Calculated properties

- Y6BiAs2S3 in No. 12: r²SCAN density of states at the Fermi level with spin-orbit coupling 0.34 per eV per atom
- LaFeN3 in No. 2: r²SCAN stiffness matrix element C44 45.1 GPa, stiffness matrix element C55 69.0 GPa, stiffness matrix element C66 27.8 GPa, stiffness matrix element C14 -3.7 GPa, stiffness matrix element C15 -47.6 GPa, stiffness matrix element C16 -14.4 GPa